Relaxed structures from a DFT study of these cases:
- the etch step (*Ge)GeCl3 + Cl2(g) → *GeCl + GeCl4(g) (Cl2 breaking the last Ge-Ge back bond; once the site has reacted with 2 HCl) on Ge(111), with one H on each top Ge atom
- the etch step Cl2(g) → Cl (on a further Ge) + Cl (on a further Ge), with the surface's Ge-Ge and Ge-Ge parted, and Ge-H formed (the first reaction of Cl2 near the Ge-Ge back bond of (*Ge)GeCl3; once the site has reacted with 2 HCl) on Ge(111), with one H on each top Ge atom

They can include metastable forms, forms that only their symmetry keeps from distorting, and reference structures, such as a clean host or a free molecule. Many lattices were held, and may come from another functional. Learned potentials proposed many of the starting structures, and made any amorphous part.

A slab (1 Cl, 53 Ge and 19 H atoms), relaxed in r2SCAN+rVV10 with the first 27 atoms held:
73
Lattice="11.9997 0 0 -5.9999 10.3921 0 0 0 25" pbc="T T F"
H 0 0 6
H 4 0 6
H 8 0 6
H -2 3.464 6
H 2 3.464 6
H 6 3.464 6
H -4 6.928 6
H 0 6.928 6
H 4 6.928 6
Ge 0 0 7.541
Ge 4 0 7.541
Ge 8 0 7.541
Ge -2 3.464 7.541
Ge 2 3.464 7.541
Ge 6 3.464 7.541
Ge -4 6.928 7.541
Ge 0 6.928 7.541
Ge 4 6.928 7.541
Ge 0 2.309 8.358
Ge 4 2.309 8.358
Ge 8 2.309 8.358
Ge -2 5.773 8.358
Ge 2 5.773 8.358
Ge 6 5.773 8.358
Ge -4 9.237 8.358
Ge 0 9.237 8.358
Ge 4 9.237 8.358
Ge 0.003 2.294 10.793
Ge 8.001 2.294 10.794
Ge 4.004 2.373 10.843
Ge -1.997 5.755 10.795
Ge 1.997 5.78 10.81
Ge 6.009 5.782 10.81
Ge -3.966 9.247 10.772
Ge -0.025 9.243 10.773
Ge 4.002 9.227 10.789
Ge 5.992 1.149 11.603
Ge 10.003 1.137 11.61
Ge 2.016 1.154 11.602
Ge 0.006 4.599 11.614
Ge 8.001 4.599 11.613
Ge -1.996 8.06 11.616
Ge 1.969 8.1 11.568
Ge 6.042 8.104 11.561
Ge 4.004 4.712 11.767
Ge 1.985 1.048 14.033
Ge 6.026 1.04 14.033
Ge 1.904 8.06 13.981
Ge 6.096 8.062 13.973
Ge 10.004 1.096 14.052
Ge 0.002 4.564 14.055
Ge 8.007 4.56 14.053
Ge -2.003 8.009 14.06
Ge 4.009 4.357 14.305
H 3.153 7.29 14.402
H 4.834 7.3 14.371
Ge 10.005 3.405 14.839
Ge -0.012 6.869 14.842
Ge 8.006 6.866 14.841
Ge -1.996 10.32 14.834
Ge 2.018 10.311 14.834
Ge 5.992 10.313 14.834
Ge 1.914 3.302 14.892
Ge 6.1 3.293 14.889
Cl 4.023 5.727 16.098
H 6.17 3.247 16.432
H 1.85 3.258 16.436
H 10.008 3.415 16.389
H 0.014 6.897 16.389
H 7.986 6.895 16.388
H -1.994 10.345 16.384
H 1.997 10.313 16.382
H 6.016 10.313 16.382

A slab (5 Cl, 54 Ge and 19 H atoms), relaxed in r2SCAN+rVV10 with the first 27 atoms held:
78
Lattice="11.9997 0 0 -5.9999 10.3921 0 0 0 27.5" pbc="T T F"
H 0 0 6
H 4 0 6
H 8 0 6
H -2 3.464 6
H 2 3.464 6
H 6 3.464 6
H -4 6.928 6
H 0 6.928 6
H 4 6.928 6
Ge 0 0 7.541
Ge 4 0 7.541
Ge 8 0 7.541
Ge -2 3.464 7.541
Ge 2 3.464 7.541
Ge 6 3.464 7.541
Ge -4 6.928 7.541
Ge 0 6.928 7.541
Ge 4 6.928 7.541
Ge 0 2.309 8.358
Ge 4 2.309 8.358
Ge 8 2.309 8.358
Ge -2 5.773 8.358
Ge 2 5.773 8.358
Ge 6 5.773 8.358
Ge -4 9.237 8.358
Ge 0 9.237 8.358
Ge 4 9.237 8.358
Ge 0.001 2.297 10.793
Ge 8.008 2.298 10.795
Ge 4.001 2.369 10.839
Ge -1.991 5.751 10.787
Ge 1.998 5.783 10.817
Ge 6.005 5.78 10.82
Ge -3.971 9.243 10.766
Ge -0.015 9.246 10.761
Ge 4.009 9.229 10.796
Ge 10.006 1.14 11.629
Ge 2.016 1.151 11.585
Ge 5.992 1.155 11.581
Ge 0.008 4.603 11.618
Ge 8.005 4.605 11.62
Ge -1.987 8.061 11.567
Ge 1.969 8.107 11.57
Ge 6.045 8.1 11.588
Ge 4.001 4.705 11.789
Ge 2.01 1.06 14.004
Ge 6.005 1.066 14.001
Ge -1.963 8.02 13.985
Ge 1.9 8.081 13.986
Ge 6.144 8.068 14.012
Ge 10.014 1.098 14.077
Ge 0.012 4.57 14.059
Ge 8.036 4.581 14.069
H 3.157 7.262 14.324
Ge 3.994 4.502 14.374
H 4.915 7.223 14.396
Ge -3.914 6.891 14.838
Ge -0.009 6.879 14.841
Ge -1.989 10.305 14.798
Ge 2 10.348 14.843
Ge 1.925 3.311 14.895
Ge 6.087 3.332 14.86
Ge 10.022 3.408 14.857
Ge 6.018 10.336 14.859
H -2 10.219 16.337
H 1.747 3.144 16.412
H 6.26 3.157 16.402
H -1.978 3.44 16.405
H -0.03 6.936 16.384
H -3.83 6.96 16.375
H -5.907 10.372 16.4
H 1.913 10.389 16.383
Ge 4.032 6.001 16.548
Cl 3.877 8.163 16.886
Cl 4.545 2.348 17.541
Cl 5.884 5.638 17.639
Cl 2.452 5.34 17.89
Cl 2.982 1.562 18.563

A slab (5 Cl, 54 Ge and 19 H atoms), relaxed in r2SCAN+rVV10 with the first 27 atoms held:
78
Lattice="11.9997 0 0 -5.9999 10.3921 0 0 0 27.5" pbc="T T F"
H 0 0 6
H 4 0 6
H 8 0 6
H -2 3.464 6
H 2 3.464 6
H 6 3.464 6
H -4 6.928 6
H 0 6.928 6
H 4 6.928 6
Ge 0 0 7.541
Ge 4 0 7.541
Ge 8 0 7.541
Ge -2 3.464 7.541
Ge 2 3.464 7.541
Ge 6 3.464 7.541
Ge -4 6.928 7.541
Ge 0 6.928 7.541
Ge 4 6.928 7.541
Ge 0 2.309 8.358
Ge 4 2.309 8.358
Ge 8 2.309 8.358
Ge -2 5.773 8.358
Ge 2 5.773 8.358
Ge 6 5.773 8.358
Ge -4 9.237 8.358
Ge 0 9.237 8.358
Ge 4 9.237 8.358
Ge 0.112 2.218 10.797
Ge 8.02 2.278 10.792
Ge -1.963 5.786 10.764
Ge 1.996 5.774 10.82
Ge 5.994 5.794 10.826
Ge 4.009 9.215 10.797
Ge -0.006 9.252 10.755
Ge -3.989 9.379 10.786
Ge 3.862 2.288 10.868
Ge 5.95 1.185 11.52
Ge -0.002 4.546 11.532
Ge 8.026 4.615 11.519
Ge -2.021 8.113 11.505
Ge 10.045 1.14 11.581
Ge 1.971 8.096 11.569
Ge 6.073 8.116 11.573
Ge 4.002 4.646 11.763
Ge 1.988 1.137 12.046
Ge 6.003 0.939 13.93
Ge -0.066 4.532 13.947
Ge 8.281 4.739 13.927
Ge -1.921 8.056 13.905
Ge 10.001 1.054 14.019
Ge 1.915 8.028 13.985
Ge 6.13 8.029 14.001
H 3.197 7.255 14.343
H 6.779 4.182 14.391
Ge 3.794 4.526 14.435
H 4.992 7.072 14.416
Ge -0.03 6.826 14.774
Ge -3.849 6.981 14.815
Ge 2.012 10.299 14.833
Ge 10.007 3.339 14.857
Ge 5.686 3.062 14.998
Ge -1.889 10.218 14.995
Ge 1.731 3.394 15.101
Ge 5.811 10.183 15.066
Ge 1.946 0.968 15.299
H -0.132 6.837 16.312
H -3.624 6.966 16.335
H -1.985 3.45 16.395
H -1.399 9.96 16.442
H 1.943 10.353 16.37
H 1.45 3.857 16.548
H 5.35 9.926 16.518
Ge 3.985 5.77 16.677
Cl 6.522 2.915 16.988
Cl 2.683 7.418 17.22
Cl 5.912 6.522 17.291
Cl 2.025 0.909 17.551
Cl 3.558 4.285 18.181

A slab (5 Cl, 54 Ge and 19 H atoms), relaxed in r2SCAN+rVV10 with the first 27 atoms held:
78
Lattice="11.9997 0 0 -5.9999 10.3921 0 0 0 27.5" pbc="T T F"
H 0 0 6
H 4 0 6
H 8 0 6
H -2 3.464 6
H 2 3.464 6
H 6 3.464 6
H -4 6.928 6
H 0 6.928 6
H 4 6.928 6
Ge 0 0 7.541
Ge 4 0 7.541
Ge 8 0 7.541
Ge -2 3.464 7.541
Ge 2 3.464 7.541
Ge 6 3.464 7.541
Ge -4 6.928 7.541
Ge 0 6.928 7.541
Ge 4 6.928 7.541
Ge 0 2.309 8.358
Ge 4 2.309 8.358
Ge 8 2.309 8.358
Ge -2 5.773 8.358
Ge 2 5.773 8.358
Ge 6 5.773 8.358
Ge -4 9.237 8.358
Ge 0 9.237 8.358
Ge 4 9.237 8.358
Ge -0.007 2.304 10.793
Ge 8.01 2.303 10.793
Ge 4.004 2.372 10.835
Ge -1.998 5.752 10.793
Ge 1.997 5.776 10.821
Ge 6.008 5.779 10.82
Ge -3.972 9.249 10.762
Ge -0.017 9.242 10.764
Ge 4.004 9.229 10.796
Ge 10.003 1.138 11.628
Ge 2.013 1.159 11.569
Ge 5.996 1.153 11.569
Ge 0.002 4.605 11.633
Ge 8.003 4.605 11.634
Ge -1.996 8.065 11.577
Ge 1.969 8.099 11.575
Ge 6.045 8.103 11.57
Ge 4.004 4.702 11.792
Ge 1.989 1.07 13.984
Ge 6.012 1.069 13.984
Ge -2.003 8.008 14.003
Ge 1.876 8.07 13.993
Ge 6.122 8.069 13.988
Ge 10 1.095 14.076
Ge -0.004 4.565 14.079
Ge 8.006 4.563 14.079
H 4.876 7.231 14.324
Ge 4.004 4.475 14.367
H 3.117 7.237 14.357
Ge -3.963 6.876 14.846
Ge -0.042 6.878 14.845
Ge -2 10.323 14.75
Ge 1.991 10.334 14.843
Ge 6.009 10.333 14.843
Ge 1.921 3.308 14.904
Ge 6.083 3.304 14.904
Ge 10.003 3.403 14.865
H -1.997 10.28 16.315
H 1.773 3.101 16.419
H 6.24 3.092 16.418
H 10.006 3.413 16.413
H -3.925 6.954 16.386
H -0.075 6.956 16.385
H -5.891 10.377 16.382
H 1.903 10.375 16.383
Ge 4 6.007 16.498
Cl 4.024 8.171 16.859
Cl 2.273 5.486 17.716
Cl 5.717 5.458 17.72
Cl 3.988 1.368 17.871
Cl 3.964 2.569 19.505

A slab (5 Cl, 54 Ge and 19 H atoms), relaxed in r2SCAN+rVV10 with the first 27 atoms held:
78
Lattice="11.9997 0 0 -5.9999 10.3921 0 0 0 27.5" pbc="T T F"
H 0 0 6
H 4 0 6
H 8 0 6
H -2 3.464 6
H 2 3.464 6
H 6 3.464 6
H -4 6.928 6
H 0 6.928 6
H 4 6.928 6
Ge 0 0 7.541
Ge 4 0 7.541
Ge 8 0 7.541
Ge -2 3.464 7.541
Ge 2 3.464 7.541
Ge 6 3.464 7.541
Ge -4 6.928 7.541
Ge 0 6.928 7.541
Ge 4 6.928 7.541
Ge 0 2.309 8.358
Ge 4 2.309 8.358
Ge 8 2.309 8.358
Ge -2 5.773 8.358
Ge 2 5.773 8.358
Ge 6 5.773 8.358
Ge -4 9.237 8.358
Ge 0 9.237 8.358
Ge 4 9.237 8.358
Ge -0.005 2.301 10.79
Ge 8.005 2.303 10.795
Ge 3.996 2.367 10.837
Ge -1.997 5.755 10.791
Ge 1.998 5.784 10.815
Ge 6.009 5.775 10.824
Ge -3.978 9.233 10.77
Ge 4.007 9.23 10.795
Ge -0.021 9.254 10.755
Ge 2.006 1.146 11.57
Ge 10.003 1.14 11.623
Ge 5.991 1.159 11.577
Ge 0.005 4.605 11.616
Ge 8.006 4.605 11.637
Ge -1.983 8.066 11.577
Ge 1.963 8.111 11.553
Ge 6.036 8.09 11.599
Ge 3.999 4.701 11.787
Ge 1.996 1.039 13.984
Ge 6.005 1.077 13.992
Ge -1.938 8.032 14.001
Ge 1.923 8.08 13.964
Ge 6.157 8.051 14.028
Ge 10.009 1.097 14.069
Ge 0.007 4.564 14.056
Ge 8.024 4.577 14.083
H 3.2 7.281 14.267
Ge 3.994 4.448 14.361
H 4.954 7.185 14.457
Ge -3.885 6.892 14.844
Ge 0.022 6.874 14.831
Ge -1.989 10.328 14.8
Ge 1.994 10.346 14.825
Ge 1.911 3.281 14.879
Ge 6.098 3.318 14.907
Ge 10.017 3.405 14.857
Ge 6.005 10.324 14.854
H -2.008 10.326 16.344
H 1.746 3.096 16.397
H 6.247 3.12 16.424
H -1.967 3.418 16.405
H 0.021 6.928 16.375
H -3.79 6.986 16.377
H -5.921 10.371 16.397
H 1.911 10.382 16.366
Ge 4.037 5.941 16.523
Cl 3.668 8.06 16.929
Cl 5.957 5.713 17.523
Cl 2.637 5.09 17.995
Cl 4.173 2.544 18.38
Cl 5.42 0.992 18.644
